Calculated properties

Compound	Space group	Case	Functional	Computed band gap [eV]	measured
Hf₃TiCN₃	#25	-	HISS	0.00	-
h-BN	P63/mmc	+0.5% uniaxial strain along [11-20]	LDA	3.99	unstrained BN (hexagonal (α-BN), P63/mmc): band gap 6.0 eV (approximate)
CuRh2Al	Fm-3m	-	LAK	0.00	-
InAl₅P₃Bi₃	#156	cell parameters taken from InAl₅P₃Sb₃	vdW-DF-cx	0.00	-